DFT results

Crystal & System & Theory & Remark & Vacuum-level difference ΔE$_{vac}$ between the two sides (absolute value) [eV] \\
\hline
t-HfO$_{2}$ (110) slab in vacuum (P42/nmc, 6 cation layers) & indexing cell 3.6 Å × 3.6 Å × 5.2 Å, H$_{2}$O uptake of 3 per 26 Å² per side & LDA on r2SCAN+rVV10 geometries & not checked against measurements; some molecules are loosely bound and turn easily; sensitive to the arrangement of H & 0.01 \\
freestanding (010)-oriented monoclinic ZrO$_{2}$ (P21/c) thin film with a thickness of 6 cation layers & after replacement of 2 O with 2 NH per 27 Å² on each of the two surfaces & PBEsol on r2SCAN+rVV10 geometries & not checked against measurements; sensitive to the arrangement of H & 0.00 \\
t-Hf$_{0.5}$Zr$_{0.5}$O$_{2}$ (112) slab in vacuum (P42/nmc, 8 cation layers) & indices based on a 3.6 × 3.6 × 5.2 Å unit cell, alternating Hf/Zr layers, 1 NH substituted for O per 37 Å² on each side & r2SCAN+rVV10 & not checked against measurements; it may have no barrier to the lower form; sensitive to the arrangement of H; only metastable & 0.70 \\